Calculated properties

When Si–N bond scission in aqueous SiF3-NHBH2, a molecular model of SiBN, by H2O with the aid of H3PO4 (with 3 extra explicit water molecules and 1 M etchant, via an associative route) is calculated with PBE0-D3(BJ)/SMD//B3LYP-D4 (remark: this method missed its lab check; the change with temperature is unreliable; ωB97M-V's Si-N barriers are far below those from measured etch rates), the log10 of the Eyring rate per bond in s⁻¹ (80 °C, 1 mol/L of etchant) is 2.4 and the log10 of the Eyring rate per bond in s⁻¹ (160 °C, 1 mol/L of etchant) is 2.3.
When an In atom (bonded to 6 O and 1 H; to 6 O without the defect; 2.14 Å from the defect) at interstitial H (charge -1; as H on metal; nearest metals In at 1.8 Å, In at 1.9 Å, In at 2.1 Å, Zn at 3.1 Å and In at 3.4 Å) in amorphous indium-zinc oxide (5:1 In:Zn) is calculated with DFT (r2SCAN) (remark: not checked against measurements; a learned potential made the glass; the structure isn't a minimum in HSE06; usually not the lowest form at this charge; without the cell's charged background, about 0.2 eV higher per unit of positive charge; with the core hole its sign may differ), the initial-state In 1s binding-energy shift (relative to its element's mean in the defect-free film) is 0.11 eV and the initial-state In 1s binding-energy shift (relative to the same atom without the defect) is 0.25 eV.
When Zr-doped Σ3 (112)[1-10] symmetric tilt grain boundary in bcc W (most stable site, solute coverage of 1 atom per 0.74 nm²) is calculated with DFT (r2SCAN), the shortest Zr-W distance from the solute is 2.80 Å, the Bader charge of the Zr solute is 1.34 e, the Hirshfeld magnetic moment of the Zr solute is 0.00 μB and the Voronoi volume of the Zr solute is 17.3 Å³.
We ran LAK on r2SCAN geometries on an O atom (bonded to 3 Ga; 2.71 Å from the defect) (the lower in coupling of 2 such) at interstitial H (charge -1; as H on metal; nearest metals Ga at 1.6 Å, Ga at 2.3 Å, Ga at 3.0 Å, Ga at 3.1 Å and Ga at 3.2 Å) in non-crystalline Ga2O3 (remark: such values missed their lab check; a learned potential made the glass; usually not the lowest form at this charge) and found that its quadrupole coupling C_Q of ¹⁷O is 4.57 MHz.
When the point defect Hg_Ti in rutile (titania) (M_tot = 0 μ_B at q = +2, M_tot = 1 μ_B at q = +1) is calculated with DFT (r2SCAN) (remark: one charge is never the lowest (negative U); depends on the cell's size; the host also self-traps holes; such energies were too low in their lab check), the vertical photoionization energy (hole release from charge +2) is 1.28 eV.
When the reaction La-O + NH3 → La-NH2 + H-O of one molecule with one La-O bond in glassy La2Si2O7 (single typical site, bond length 2.68 Å, first shell of target La: 7 O, of leaving O: 1 Si and 3 La, angles to the bond at O: 88°, 102°, 105°) is calculated with r2SCAN+rVV10 (remark: not checked against measurements; a learned potential made the glass; other bonds change too; the search is unsure in glasses with a metal; includes a lasting rearrangement of the glass), the energy of the molecule beside the bond before it reacts (relative to the free gas and the empty glass) is 0.92 eV.
We ran DD-r2SCAN + one-dimensional multiphonon theory with HSE06 coupling on interstitial Fe in monoclinic HfO2 (P21/c) (net spin 4 μB at charge +2 and 3 μB at charge +1) (remark: other routes probably dominate; depends on where the coupling is taken; such values missed their lab check badly, and real capture can be far faster) and found that its direct multiphonon capture cross-section at 300 K (electron capture at charge +2) is 1.8e-23 cm².
We ran r2SCAN+rVV10 on a C atom (bonded to 3 H and Si; C-Si 1.85 Å; one of 5 alike) of intact adsorbed SiMe3(NHSiMe3) on bare (0001) face of beta-Si3N4 (0.67 nm⁻² coverage) (remark: the surface is metastable, as it has a lower form; at best metastable, as a reacted form is lower) and found that its bond length C-H is 1.09 Å and its height above the adsorbate-free surface's top heavy atom is 3.2 Å.
We ran rev-vdW-DF2 on MoI3/Mo3Si(110) (Si-terminated, Si precoverage 17.7 nm⁻²) (A = 1.35 nm²) (remark: the surface itself rearranges; the search may have missed a lower arrangement of the layer) and found that its net Bader charge on the adsorbate is -0.68 e, its work function change on adsorption is 0.35 eV and its highest harmonic wavenumber of the adsorbate is 237 cm-1.
We ran HSE06 on r2SCAN geometries on an In atom (neighbours O at 2.05, 2.13 and 2.16 Å; nearest metal Zn at 3.02 Å; 2.11 Å from the defect) with the most spin in its sphere at an O vacancy (charge +1; the missing O was bonded to 2 In and 1 Zn; nearest metals In at 2.1 Å, Zn at 2.4 Å, Zn at 2.8 Å, Zn at 3.7 Å and Ga at 4.0 Å) in low-density a-InGaZnO4 model with ρ = 4.75 g·cm⁻³ (remark: not checked against measurements; a learned potential made the glass; this method's Ga and In couplings were 30 to 70% too small in two measured radicals; the isotropic part lacks core polarization; this form is never the stable one in HSE06) and found that its isotropic ¹¹⁵In hyperfine coupling is 7194 MHz, its principal ¹¹⁵In hyperfine value (smallest in size) is 7093 MHz, its principal ¹¹⁵In hyperfine value (middle in size) is 7093 MHz and its principal ¹¹⁵In hyperfine value (largest in size) is 7397 MHz.
We ran DFT (r2SCAN) on the (Ge_Si + Te_Si) complex in c-silicon (M_tot = 0 μ_B at q = +2, M_tot = 1 μ_B at q = +1) (remark: such barriers missed their lab check, and real ones can be far lower) and found that its Marcus capture barrier (electron capture at charge +2) is 1.21 eV, its classical capture barrier from the configuration-coordinate curves (hole capture at charge +1) is 1.20 eV and its Marcus capture barrier (hole capture at charge +1) is 1.64 eV.
We ran HSE06 at r2SCAN's lattice on the (Hf_Zr + N_O) complex in monoclinic zirconium dioxide (No. 14) (charge +4, at a 3-fold site of O, C1 symmetry, local vibrational mode: the 2nd highest of 2, an asymmetric O-N-O stretch) (remark: its lab check passed, but had no case like this) and found that its harmonic wavenumber is 1032 cm-1.